{"formula": "CoSiTe", "sg": "No. 14", "xc": "DD-r²SCANH with spin-orbit coupling", "calculated band gap [eV]": 0.83}
{"formula": "HfTa2C2(01-13) surface", "sg": "No. 164", "xc": "r2SCAN meta-GGA", "vacuum work function [eV]": 3.85}
{"formula": "HfTiN2", "sg": "No. 166", "xc": "r2SCAN meta-GGA", "modulus of rigidity [GPa]": 178, "E-modulus [GPa]": 439}
{"formula": "Mg4NbRh4Zn(010) surface", "sg": "No. 65", "case": "sites: 2", "xc": "the study of adsorption in the RPA (on RPBE's orbitals and structures)", "E_top − E_other for CO (RPA, most favorable other site) [eV]": -0.13}
{"formula": "Li2Zn3SnS6", "sg": "P-421m", "xc": "r2SCAN meta-GGA", "mass density [g cm⁻³]": 3.49, "formation energy with respect to competing phases [meV atom⁻¹]": 22, "cohesive energy per atom [eV atom⁻¹]": 3.39}
{"formula": "Ti2TaAuC2", "sg": "No. 194", "xc": "r2SCAN meta-GGA", "calculated band gap [eV]": 0.00}
{"formula": "Li31MnO8SCl15", "sg": "No. 8", "xc": "r2SCAN meta-GGA", "magnetization M [μ_B/atom]": 0.00}
{"formula": "Ba2Pb2As2O", "sg": "No. 166", "xc": "vdW-DF3-opt2", "cell volume per atom [Å³ per atom]": 28.6}